Task: estimate the DFT-HSE06 result for In₄AsP₂Te (Cmmm, no. 65).
Answer: K_0 72 GPa

Task: estimate the rVV10 result for gamma-InSe (-2% [11̄00] uniaxial strain).
Answer: minimum optical phonon frequency ω_min at the Γ point (imaginary modes negative) 37.07 cm⁻¹

Task: estimate the DFT-PBEsol result for ZnPb₆STe₆ (R3m, no. 160) (remark: doubtful: the gap is so narrow that the bands may be crossed or inverted).
Answer: calculated direct gap E_g,dir 0.385 eV

Task: estimate the WC result for MgPtSn (F-43m).
Answer: DOS within ~0.2 eV of E_F 0.431 states/eV per atom and mean Fermi speed 9.551 10⁵ m/s

Task: estimate the DFT-PBEsol result for NaRb₂P (P6₃/mmc, no. 194) ((0001) biaxial strain, ε = +1.5%) (remark: without LO-TO splitting).
Answer: highest Γ-point phonon frequency 168 cm⁻¹

Q: What does DFT-HSE06 give for GaAgSrCa (F4̄3m, no. 216)?
A: The DOS within ~0.2 eV of E_F is 0.591 states/eV per atom and the mean Fermi speed is 6.525 10⁵ m/s.

Task: estimate the TM result for SnZnCu₂Se₃Te (Cm, no. 8) ((001) biaxial strain, ε = +2.4%).
Answer: DOS within ~0.2 eV of E_F 0.063 states/eV per atom

Q: What does BEEF-vdW give for CdAg₂SiS₂Se₂ (Fmm2, no. 42)?
A: The electron effective mass is 0.13 mₑ.

Q: What does DFT-PBEsol give for NiIrNbMg (F4̄3m, no. 216) (remark: without LO-TO splitting)?
A: The highest Γ-point phonon frequency is 323 cm⁻¹.

Task: estimate the DFT-PBEsol result for PdBaTe (P6̄m2, no. 187).
Answer: minimum optical phonon frequency ω_min at the Γ point (imaginary modes negative) 60.27 cm⁻¹

Task: estimate the DFT-HSE06 result for InB₃P₂Sb₂ (C2, no. 5).
Answer: calculated direct gap E_g,dir 0.559 eV and directionally averaged hole effective mass (harmonic mean) 0.221 mₑ

Q: What does MACE-MPA-0 (machine-learned potential) give for PdPtSi₄ (P4/mmm, no. 123) (under 10 GPa pressure) (remark: doubtful: it relaxed to a cell whose proportions differ from the given one's by over 8%)?
A: The mean atomic volume is 16 Å3/atom.

Q: What does DFT-r2SCAN give for CuNiBa₂As₂ (P6̄m2, no. 187) (remark: doubtful: two programs disagree under PBEsol)?
A: The ρ × λ parallel to the c axis is 6077 10⁻¹⁶ Ω m².

Task: estimate the DFT-r2SCAN result for NaInSe2 (P-3m1) (-3% biaxial strain in the (0001) plane) (remark: without LO-TO splitting).
Answer: highest Γ-point phonon frequency 225 cm⁻¹

Task: estimate the rVV10 result for GeS₂ (P6₃mc, no. 186) (remark: without LO-TO splitting).
Answer: highest Γ-point phonon frequency 377 cm⁻¹

Q: What does DFT (LDA) give for Ge6SiC (R3m)?
A: The calculated E_g is 0.0 eV.

Task: estimate the mBEEF result for V₂WSiC₄ (P3m1, no. 156).
Answer: mean atomic volume 11 Å3/atom

Q: What does DFT-PBEsol give for Ti₂S (P6₃/mmc, no. 194)?
A: The C33 is 290.4 GPa, the C44 is 97.73 GPa, the polycrystalline Poisson's ratio ν (Hill average) is 0.269, the longitudinal wave velocity of the polycrystalline aggregate is 7.183 km s⁻¹, the polycrystalline transverse sound velocity is 4.039 km s⁻¹ and the elastic Debye temperature θ_D is 536.4 K.

Q: What does DFT-PBEsol give for Al₅Ru (P4/mmm, no. 123)?
A: The K_0 is 101 GPa.

Task: estimate the DFT-PBEsol result for Hg₃S₂Se (R3m, no. 160).
Answer: mean atomic volume 26 Å3/atom

Q: What does HISS give for CaSrRa₂Br₈ (C2/m, no. 12)?
A: The mean atomic volume is 36 Å3/atom.

Q: What does PET-OMAD-S (machine-learned potential) give for half-Heusler SnPtZr (+3% [001] uniaxial strain)?
A: The ΔE vs. the undeformed cell is 8.095 meV atom⁻¹ and the uniaxial stress (+ tensile, − compressive) is 4.056 GPa.

Q: What does HSE06+BSE give for post-perovskite MgGeO₃ (Cmcm, no. 63)?
A: The n(589 nm) with excitonic effects is 1.925.
When MgGeO3 (phase not stated) is measured, the refractive index is 1.741 (at 589 nm, least principal value).

Task: estimate the r²SCAN+D3(BJ) result for Sn₂In₂Mg₄CaSr (Amm2, no. 38).
Answer: DOS within ~0.2 eV of E_F 0.247 states/eV per atom